Simulation summary

[HSE06 hybrid DFT] In3O2 (R-3m): calculated E_gap = 0.0 eV
[PBEsol+DMFT] Sr2AgCuS4 (C2/m): largest lasting magnetic moment of any d shell in the paramagnetic regime = 0.010 μB, max. d-shell μ_inst = 0.410 μB
[DFT (PBEsol)] YZnIn5 (P4/mmm): formation energy = -0.2 eV/atom
[HSE06 hybrid DFT] Na2TlNbO4 (I-42m), -1% biaxial strain in the (001) plane: calculated minimum vertical band gap = 4.675 eV